Simulation summary

When AuAl (P21/m) (0.2 at.% excess Au, cell with β = 92°) is calculated with r2SCAN + dilute-defect thermodynamics (remark: this method missed its lab check on diffusion in compounds; a lower path may exist), the effective activation energy at 300 °C of diffusion by the Au vacancy, formation plus migration (across (001)) is 2.64 eV, the effective activation energy at 300 °C of diffusion by the Al antisite-vacancy pair, formation plus migration (across (001)) is 4.46 eV, the effective activation energy at 300 °C of diffusion by the Au antisite-vacancy pair, formation plus migration (across (001)) is 1.15 eV, the effective activation energy at 300 °C of diffusion by the divacancy, formation plus migration (across (001)) is 2.24 eV and the effective activation energy at 300 °C of diffusion by the Al interstitial, formation plus migration (across (001)) is 3.27 eV.